crystal, space group, functional, density ρ [g/cc], energy above the convex hull of competing phases [meV/atom], cohesive energy of the solid [eV per atom], experiment
HgSe4SnTl2, "I-42m, No. 121", r2SCAN meta-GGA, 7.47, -9, 2.69, "density = 7.7871 g/cm³ (tetragonal, X-ray density)"